DFT results

compound & symmetry & case & functional & D(E) averaged from about 0.2 eV below to about 0.2 eV above E$_F$ [states/eV per atom] \\
\hline
Rh4NiZn & C2/m & (010) surface, 15.7 Å film & vdW-DF3-opt2 & 1.644 \\